Computed values

Compound & System & Functional & Remark & Result \\
\hline
Al$_{2}$O$_{3}$ (amorphous, 7.2 surface F per nm²) & C atom (bonded to 3 H and C; one of 3 alike) of intact adsorbed GaEt3, adsorption density 0.90 nm⁻² & HSE06 ΔSCF on r2SCAN+rVV10 geometries & not checked against measurements; one small patch, and a learned potential made the glass; the surface is metastable, as it has a lower form; a bond of the surface opens & shift in carbon 1s binding energy from that of carbon bonded to 3 H and one C in gaseous triethylgallium (TEG) 0.47 eV \\
bare amorphous HfO2 & C atom (in C2H3O2; bonded to 2 O and C) of reacted acetic acid (split into C2H3O2 (on Hf) and H (on O)), coverage 0.84 per nm² & PBEsol ΔSCF on r2SCAN+rVV10 geometries & not checked against measurements; one small patch, and a learned potential made the glass; other products may be lower; less sure, as electrons probably drifted into a level that the hole pulls down & BE(C 1s) − BE(C 1s, C bonded to 2 O and C in AcOH gas) -1.35 eV \\
α-cristobalite SiO$_{2}$(101) surface with 2.4 OSi(CH3)3 and 2.4 OH groups per nm² & C atom (in a molecule with no bond to the surface; bonded to 3 H and O; C-O 1.41 Å) of intact adsorbed Hf(OMe)4, adsorption density 0.61 nm⁻² & PBEsol ΔSCF on r2SCAN+rVV10 geometries & not checked against measurements; one of several forms of this termination & C 1s XPS chemical shift from C bound to 3 H and one O in gas-phase hafnium(IV) methoxide -1.42 eV \\
4H-SiC(1$\bar{1}$00) with an overlayer of SiO$_{2}$ & C atom (bonded to 4 Si at 1.88 to 1.92 Å; 4.8 Å from the defect's centre; 1.0 Å into the 4H-SiC from the interface) at interstitial H (charge +1; 1.3 Å into the amorphous SiO2 from the interface) in a stack & HSE06 ΔSCF & atoms' shifts narrowly missed their lab check; one small model of the interface & ΔE$_{B}$(C 1s) relative to the mean E$_{B}$ inside the 4H-SiC without the defect 0.62 eV \\
bare GaAs(110) surface & C atom (bonded to 2 H, C and Ga; C-C 1.53 Å, C-Ga 1.99 Å; one of 2 alike) of intact adsorbed GaEt3, adsorption density 0.74 nm⁻² & HSE06 ΔSCF on r2SCAN+rVV10 geometries & not checked against measurements; at best metastable, as a reacted form is lower & C 1s binding energy shift referenced to C bonded to 2 H, C and Ga in gaseous triethylgallium -1.29 eV \\
clean W(110) & C atom (bonded to 2 H and 2 C; C-C 1.51 to 1.52 Å) of intact adsorbed BuNH2, adsorption density 0.88 nm⁻² & PBEsol ΔSCF on r2SCAN+rVV10 geometries & not checked against measurements & core-level C 1s binding-energy shift (relative to C bonded to 2 H and 2 C in gaseous BuNH2, 1.52 and 1.53 Å from its heavy neighbours, after adding the adsorbate-free surface's work function) -0.67 eV \\
wurtzite AlN & titanium–carbon defect pair (TiAl–CN), charge 0, atom: C with 1 Ti at 1.90 Å and 3 Al at 1.94 Å, part of the defect & r2SCAN ΔSCF & such values missed their lab check & C 1s binding energy minus that of carbon substituting for nitrogen in charge state -1 1.27 eV; initial-state contribution to the C 1s core-level shift relative to substitutional C on the N site in charge state -1 1.45 eV; final-state relaxation contribution to the C 1s BE shift (reference: C on the N sublattice at charge -1) -0.18 eV \\
H-covered Si(100)-p(2×1) with all dimers doubly occupied (one H per dimer Si) & C atom (in C4H12N2Sb; bonded to 3 H and N; one of 4 alike) of the adsorbed product of the step Si-H* + Sb(NMe2)3 → Si-Sb(NMe2)2* + HNMe2, adsorption density 0.85 nm⁻² & HSE06 ΔSCF on r2SCAN+rVV10 geometries & not checked against measurements; the product may have lower forms; less sure, as electrons probably drifted into a level that the hole pulls down & core-level C 1s binding-energy shift (relative to C bonded to 3 H and N in gaseous Sb(NMe2)3) -0.98 eV \\
(0001) face of wurtzite-structure ZnO after hydroxylation, carrying 5.6 OH bridges per nm² & C atom (in C4H10In; bonded to 2 H, C and In; one of 2 alike) of the adsorbed product of the step O-H* + InEt3 → O-InEt2* + C2H6, adsorption density 0.92 nm⁻² & PBEsol ΔSCF on r2SCAN+rVV10 geometries & not checked against measurements; the slab has an unscreened polarization field; the product may have lower forms & core-level C 1s binding-energy shift (relative to C bonded to 2 H, C and In in gaseous InEt3) -2.07 eV \\
Ru(0001) slab with an ordered (2×2) overlayer of O adatoms in threefold hcp positions (¼ monolayer) & C atom (bonded to 3 H and C; C-C 1.53 Å) of intact adsorbed ZnEt2, adsorption density 0.57 nm⁻² & PBEsol ΔSCF on r2SCAN+rVV10 geometries & not checked against measurements; at best metastable, as a reacted form is lower & C 1s core-level shift vs. C bonded to 3 H and C in gaseous DEZ (adsorbate-free surface work function added) -1.03 eV \\
bare Cu(100) & C atom (in C6H5CoO; bonded to O and Co, and to 2 Cu of the surface) of the adsorbed product of the step CoCp(CO)2 → Co(C5H5)(CO)* + CO*, coverage 0.99 per nm² & r2SCAN ΔSCF on r2SCAN+rVV10 geometries & not checked against measurements; the product may have lower forms & C 1s binding energy plus the adsorbate-free surface's work function, minus the 1s binding energy of C bonded to O and Co in gas-phase CoCp(CO)2 -2.65 eV; initial-state part of the C 1s shift (relative to C bonded to O and Co in gaseous CoCp(CO)2, after adding the adsorbate-free surface's work function) 0.48 eV; final-state (screening) part of the C 1s shift (relative to C bonded to O and Co in gaseous CoCp(CO)2, after adding the adsorbate-free surface's work function) -3.13 eV \\
non-passivated (11$\bar{2}$0) surface of 4H-SiC & C atom (in C2H3O2; bonded to 2 O and C, and to C of the surface) of reacted acetic acid (split into C2H3O2 (on C and Si) and H (on C)), adsorption density 0.93 nm⁻² & PBEsol ΔSCF on r2SCAN+rVV10 geometries & not checked against measurements; other products may be lower & BE(C 1s) − BE(C 1s, C bonded to 2 O and C in AcOH gas) -1.75 eV \\
Si0.5Ge0.5(100), with OH on each dimer's Si and H on its Ge, on alternate sides of the row & C atom (in C4F6; bonded to 2 F and C) of reacted hexafluorobutadiene (inserted into a surface Ge-Si bond), coverage 0.82 per nm² & HSE06 ΔSCF on r2SCAN+rVV10 geometries & not checked against measurements; one random arrangement of the alloy; other products may be lower; less sure, as electrons probably drifted into a level that the hole pulls down & BE(C 1s) − BE(C 1s, C bonded to 2 F and C in C$_{4}$F$_{6}$ gas) -2.17 eV \\
bare Ir(111) & C atom (in C5H4; bonded to 2 C, and to 2 Ir of the surface) of the adsorbed product of the step C5H5* → C5H4* + H* (earlier: Cp is adsorbed alone), coverage 0.98 per nm² & r2SCAN ΔSCF on r2SCAN+rVV10 geometries & not checked against measurements; the product may have lower forms & core-level C 1s binding-energy shift (relative to C bonded to H and 2 C in gaseous CpH, C-C 1.35 to 1.46 Å, after adding the adsorbate-free surface's work function) -0.67 eV; initial-state part of the C 1s shift (relative to C bonded to H and 2 C in gaseous CpH, C-C 1.35 to 1.46 Å, after adding the adsorbate-free surface's work function) 3.17 eV; final-state (screening) part of the C 1s shift (relative to C bonded to H and 2 C in gaseous CpH, C-C 1.35 to 1.46 Å, after adding the adsorbate-free surface's work function) -3.84 eV \\
bare Ta(110) & C atom (in C2H5Zn; bonded to 3 H and C) of reacted ZnEt2 (split into C2H5Zn (on Ta) and C2H5 (on Ta)), coverage 0.81 per nm² & PBEsol ΔSCF on r2SCAN+rVV10 geometries & not checked against measurements; other products may be lower; a charge-transfer final state, so the main line may lie higher & C 1s core-level shift vs. C bonded to 3 H and C in gaseous DEZ (adsorbate-free surface work function added) -1.15 eV \\
β-Si3N4(0001) with 6.0 NH2 and 6.0 NH per nm² & C atom (in a molecule with no bond to the surface; bonded to 2 H, N and C; one of 4 alike) of intact adsorbed Hf(NEtMe)4, coverage 0.67 per nm² & PBEsol ΔSCF on r2SCAN+rVV10 geometries & not checked against measurements & C 1s BE shift from C with 2 H, N and C as bonded neighbors in TEMAH vapor -0.56 eV \\